Computed values

At the r²SCAN on HSE06 geometries level, Pd on Ti's site in rutile TiO2 (P42/mnm) (charge +1, spin 1/2, about C1 symmetry, nucleus: Ti with 6 O at 1.89 to 2.04 Å, 4.57 Å from the atom with the most spin) (remark: hardly checked against measurements for such a metal; a lower, rearranged state exists; in a test radical the isotropic part was over 25% off the all-electron value) shows a ⁴⁷Ti isotropic hyperfine coupling constant of -0.28 MHz and a ⁴⁷Ti anisotropic hyperfine coupling b (A∥ = a + 2b) of -0.12 MHz.